formula; case; functional; RPBE energy relative to the mixture of competing phases [meV per atom]
cobalt ludwigite (Co3O5B); compare: mixture; RPBE against the same mixture relaxed again; 77